DFT results

r2SCAN+D3(BJ) run on C18H10Cl2N2O4 (P21/c), at a pressure of 4 GPa (remark: without LO-TO splitting) finished: highest Γ-point phonon frequency = 3286 cm^-1
PET-OMAD-S (machine-learned potential) run on NaBaP (F-43m) (remark: without LO-TO splitting) finished: highest Γ-point phonon frequency = 184 cm^-1
PET-MAD-S 1.6 (machine-learned potential) run on TiNb4 (I4/m) (remark: without LO-TO splitting) finished: highest Γ-point phonon frequency = 199 cm^-1
PET-OMAD-S (machine-learned potential) run on Cd2Zn3S4Te (R3m) (remark: without LO-TO splitting) finished: highest Γ-point phonon frequency = 330 cm^-1
DFT-PBEsol run on Cu2MnF6 (C2/m) (remark: without LO-TO splitting) finished: highest Γ-point phonon frequency = 445 cm^-1
optB88-vdW run on As2SeTe2 (R-3m) (remark: without LO-TO splitting) finished: highest Γ-point phonon frequency = 211 cm^-1
DFT-PBEsol run on Al3NiPt (P3m1) (remark: without LO-TO splitting) finished: highest Γ-point phonon frequency = 383 cm^-1
MACE-MPA-0+D3(BJ) (machine-learned potential) run on CaSiP2O8 (C2/c) (remark: without LO-TO splitting) finished: highest Γ-point phonon frequency = 1180 cm^-1
MACE-MPA-0 (machine-learned potential) run on PbHgZn2Te2Se2 (P1) (remark: without LO-TO splitting) finished: highest Γ-point phonon frequency = 186 cm^-1
EAM (force field) run on Co4Al3Ni (Immm) (remark: without LO-TO splitting) finished: highest Γ-point phonon frequency = 357 cm^-1
MACE-MPA-0 (machine-learned potential) run on In6CN2 (C2/m) (remark: without LO-TO splitting) finished: highest Γ-point phonon frequency = 370 cm^-1
rVV10 run on Sn4SSe6Te (P3m1) (remark: without LO-TO splitting) finished: highest Γ-point phonon frequency = 271 cm^-1
DFT-PBEsol run on La4SnPTe2 (P2/m) (remark: without LO-TO splitting) finished: highest Γ-point phonon frequency = 216 cm^-1
MACE-MPA-0 (machine-learned potential) run on Ca2Ag2Bi2Se3S3 (Pm) (remark: without LO-TO splitting) finished: highest Γ-point phonon frequency = 283 cm^-1
MACE-MPA-0 (machine-learned potential) run on half-Heusler ZrPdPb (F-43m) (remark: without LO-TO splitting) finished: highest Γ-point phonon frequency = 153 cm^-1
SevenNet-0 (machine-learned potential) run on WZnGa2 (I-4m2) (remark: without LO-TO splitting) finished: highest Γ-point phonon frequency = 197 cm^-1